r²SCAN run on an O vacancy with added H and F near the interface of amorphous HfO2 on amorphous InGaZn4O7, 0.2 Å into the amorphous HfO2 from interface 1 (remark: one site in one model; the defect moves or rebonds away from this site; a lower structure may be missing; includes a wider rearrangement of the stack; not checked against measurements) finished: passivation reaction energy (negative if exothermic) exchanging atoms with H2 molecules and F2 molecules (Fermi level at mid-gap of amorphous InGaZn4O7) = -4.14 eV, passivation reaction energy (negative if exothermic) from HF (Fermi level at mid-gap of amorphous InGaZn4O7) = -1.32 eV
HISS run on single oxygen vacancy co-decorated with H and F near the amorphous Al2O3/amorphous InGaZnO4 heterointerface, 2.0 Å into the amorphous Al2O3 from interface 1 (remark: one site in one model; a lower structure may be missing; not checked against measurements) finished: passivation reaction energy (negative if exothermic) exchanging atoms with H2 molecules and F2 molecules (Fermi level at mid-gap of amorphous InGaZnO4) = -5.27 eV, passivation reaction energy (negative if exothermic) from HF (Fermi level at mid-gap of amorphous InGaZnO4) = -2.23 eV
HSE run on single oxygen vacancy co-decorated with H and F near the amorphous Al2O3/amorphous InGaZn4O7 heterointerface, 0.2 Å into the amorphous Al2O3 from interface 1 (remark: one site in one model; a nearby site is lower; a lower state of another sort isn't counted; a lower structure may be missing; not checked against measurements) finished: passivation reaction energy (negative if exothermic) exchanging atoms with H2 molecules and F2 molecules (Fermi level at mid-gap of amorphous InGaZn4O7) = -4.66 eV, passivation reaction energy (negative if exothermic) from HF (Fermi level at mid-gap of amorphous InGaZn4O7) = -1.76 eV
HISS run on an O vacancy with added H and F near the interface of amorphous HfO2 on amorphous In2O3, 0.6 Å into the amorphous In2O3 from interface 1 (remark: one site in one model; a lower structure may be missing; its depth differs with its charge; not checked against measurements) finished: passivation reaction energy (negative if exothermic) exchanging atoms with H2 molecules and F2 molecules (Fermi level at mid-gap of amorphous In2O3) = -5.36 eV, passivation reaction energy (negative if exothermic) from HF (Fermi level at mid-gap of amorphous In2O3) = -2.32 eV
HISS run on an O vacancy with added H and F near the interface of amorphous SiO2 on amorphous InGaZnO4 (model 2), 3.2 Å into the amorphous InGaZnO4 from interface 1 (remark: one site in one model; a nearby site is lower; a lower state of another sort isn't counted; a lower structure may be missing; not checked against measurements) finished: passivation reaction energy (negative if exothermic) exchanging atoms with H2 molecules and F2 molecules (Fermi level at mid-gap of amorphous InGaZnO4) = -5.51 eV, passivation reaction energy (negative if exothermic) from HF (Fermi level at mid-gap of amorphous InGaZnO4) = -2.47 eV
r²SCAN run on single oxygen vacancy co-decorated with H and F near the amorphous Al2O3/amorphous In3GaZn2O8 heterointerface, 0.4 Å into the amorphous Al2O3 from interface 1 (remark: one site in one model; a lower structure may be missing; not checked against measurements) finished: passivation reaction energy (negative if exothermic) exchanging atoms with H2 molecules and F2 molecules (Fermi level at mid-gap of amorphous In3GaZn2O8) = -4.62 eV, passivation reaction energy (negative if exothermic) from HF (Fermi level at mid-gap of amorphous In3GaZn2O8) = -1.80 eV
HSE run on O vacancy with added H and F near the interface of amorphous Al2O3 on bixbyite In2O3(001), 0.1 Å into the amorphous Al2O3 from interface 1 (remark: one site in one model; a nearby site is lower; a lower state of another sort isn't counted; a lower structure may be missing; not checked against measurements) finished: passivation reaction energy (negative if exothermic) exchanging atoms with H2 molecules and F2 molecules (Fermi level at mid-gap of bixbyite In2O3) = -5.05 eV, passivation reaction energy (negative if exothermic) from HF (Fermi level at mid-gap of bixbyite In2O3) = -2.15 eV